1. Sr2CaTeO6 (space group P21/c), (010) surface, ending in O over O and SrO: DFT-r2SCAN shift of the outer O atoms toward the vacuum, relative to the slab midplane -0.34 Å
2. monoclinic V₅Te₄(100) surface (space group No. 12), terminated by Te over V: DFT-r2SCAN shift of the outer Te atoms toward the vacuum, relative to the slab midplane -0.03 Å
3. tetragonal Y₃Au₂Al(100) surface (space group No. 123), terminated by half a plane of Au₂Al over 3 Y: DFT-r2SCAN shift of the outer Au atoms toward the vacuum, relative to the slab midplane -0.16 Å, shift of the outer Al atoms toward the vacuum, relative to the slab midplane -0.40 Å
4. antiperovskite Co₃CuN(111) surface, terminated by half a plane of N over Co₃Cu: DFT-r2SCAN shift of the outer N atoms toward the vacuum, relative to the slab midplane -0.09 Å